Calculated properties

Calculations on SiGe (P6_3/mmc) with DFT-PBE yield an average volume per atom of 18.5 A^3/atom.

Calculations on TiSiC2 (P63mc) (-4.5% uniaxial strain along [1-100]) with DFT-PBE yield a me* of 0.40 mₑ.